DFT results

r2SCAN gives BaYSi4N7 [P63mc] an optical dielectric constant of 4.88, an ionic dielectric constant of 7.54, a refractive index n of 2.21, a birefringence Δn of 0.001, a reflectivity below the band gap of 0.142 and an electronic dipole polarizability of 21.1 Å³ per formula unit.